DFT results

Compound & System & Method & Result \\
\hline
gaseous ScEt2(NH2) & name: amidodiethylscandium & ωB97X-D3(BJ) & Sc-C distance (center to ligand) 2.170 Å; Sc-N distance 1.999 Å; C-Sc-C angle 122 degrees; C-Sc-N angle 119 degrees \\
gaseous ScEt3 & name: triethylscandium & ωB97X-D3(BJ) & Sc-C distance (center to ligand) 2.171 Å; smallest C-Sc-C angle 117 degrees; largest C-Sc-C angle 125 degrees \\